| Crystal | Symmetry | Case | Functional | Remark | Result |
|---|---|---|---|---|---|
| Ba₂Lu₂O₅ | #123 | Lu-site Zr (ZrLu), 1 in 8 | ωB97X | doubtful | theoretical largest energy gap near the Fermi level 4.777 eV |
| hexagonal-diamond germanium | - | substitutional Co (CoGe), 1 in 48 | r²SCAN+rVV10 | doubtful | substitutional energy 1.71 eV |